{"formula": "Sc2GeS4", "sg": "Pnma", "case": "holes", "xc": "r2SCAN + SOC", "Seebeck coefficient at 300 K (doping 1e+21 per cm³) [μV/K]": 29}
{"formula": "ZrAuSb2", "sg": "Amm2", "xc": "r²SCAN", "quadrupole coupling size (Au) [MHz]": 142, "highest NQR line (Au) [MHz]": 76.6}
{"formula": "Sc3Ru2Pd", "sg": "P4/mmm", "xc": "r²SCAN", "width of hyperbolic range [eV]": 0.00}
{"formula": "Pd2Si(10-10) [P-62m] on top of SrSi6N8(100) [Imm2]", "xc": "r2SCAN+rVV10", "remark": "this method failed a lab check: work of separation", "work of separation [J/m²]": 2.08}